Q: What does rigid-ion Morse (force field) give for alpha-cristobalite SiO2?
A: The structural energy difference relative to the P6222 form is 46.20 meV/atom.

Task: estimate the r2SCAN result for hexagonal GeO2 (remark: doubtful: it includes the strain energy of another functional's geometry).
Answer: structural energy difference relative to the P6222 form -84.54 meV/atom